Computed values

Compound  Symmetry  Theory  Atomic volume [Å^3/atom]
Sc4As3Se  Pm-3m, cubic  HSE06 hybrid DFT  20.3
ZrTi2V  P4/mmm, tetragonal  DFT (PBEsol)  17.0